Calculated properties

Calculations on a (0001) film of Zn6AgAu8 (about 11 Å thick (on the ordered crystal's own axes), with Pd for the outermost Au) with HSE06 hybrid DFT (remark: doubtful: the k-mesh, or the interpolation on it, may be too coarse) yield a work function φ of 4.62 eV.
Calculations on the (10-10) surface of Sc3Ga4Ge2 (space group P-62m) (17.8 Å film) with r2SCAN meta-GGA yield a work function φ of 3.57 eV.
Calculations on Bi2RhCa(100) (space group P4/nmm) (9.0 Å film) with HSE06 hybrid DFT yield a work function φ of 3.79 eV.
Calculations on a (0001) slab of molybdenum digermanide (MoGe2) (space group P6_222) (6.7 Å film) with DFT (PBEsol) yield a work function φ of 4.41 eV.
With HSE06 hybrid DFT, we obtain for Zn3La2Ba(110) (space group P4/mmm) (10.7 Å film) a work function φ of 2.78 eV.
Calculations on AlCu2Ni(11-20) (space group R3m) (5.2 Å film) with DFT (PBEsol) yield a work function φ of 4.32 eV.
With N12, we obtain for the (10-10) surface of Sc4IrCu2Zn (space group R-3m) (6.6 Å film) a work function φ of 3.09 eV.
With r2SCAN meta-GGA, we obtain for InLa2Ge(010) (space group Amm2) (4.6 Å film) a work function φ of 3.01 eV.
Calculations on SnLa4Se3(100) (space group I4/mmm) (9.2 Å film) with DFT (PBEsol) yield a work function φ of 3.00 eV.
Calculations on a (10-11) slab of gallium antimonide (GaSb) (space group R-3m) (11.1 Å film) with DFT (PBEsol) yield a work function φ of 4.42 eV. When GaSb (cubic, F-43m) is measured, the work function is 4.76 eV (300 K).
With r2SCAN meta-GGA, we obtain for InTi5(100) (space group Cmmm) (8.2 Å film) a work function φ of 4.06 eV.
With r2SCAN+rVV10, we obtain for Rh5Cr(010) (space group Cmmm) (11.2 Å film) a work function φ of 5.01 eV.